Computed values

Crystal  Space group  System  Method  Remark  Result
AlCuRu  F4̄3m  -  HSE06  -  theoretical occupied-unoccupied gap 0.190 eV
Bi₃GeSbSe₇  P3m1  neutral point defect Sbᵢ, 36-atom cell  PBE  -  theoretical occupied-unoccupied gap 0.000 eV
Ge₃Si₃Sn₂  P3m1  -  PBE+D3(BJ)  -  theoretical occupied-unoccupied gap 0.000 eV
AlB₃P₄  P4̄m2  neutral point defect V_P (next to 2 B), 32-atom cell  HSE06  doubtful: the step to a band edge, which was taken from another method's bands, may not hold here  theoretical occupied-unoccupied gap 0.000 eV
alpha-BIBO  C2  point defect Sn_B (3-fold site), 1 in 12  PBE0  -  theoretical occupied-unoccupied gap 2.652 eV; total spin moment ms of the cell 1 Bohr magnetons; largest on-site spin moment 0.086 Bohr magnetons
AlInPSb  Pmm2  point defect Si_In, 1 in 8  RPBE  -  theoretical occupied-unoccupied gap 0.000 eV
AsIn₂P  R3m  under +3% of biaxial strain in the (0001) plane ({111} on the underlying cubic axes)  r2SCAN  -  theoretical occupied-unoccupied gap 0.109 eV
HgO₂Zn  R3m  -  PBE  -  theoretical occupied-unoccupied gap 0.000 eV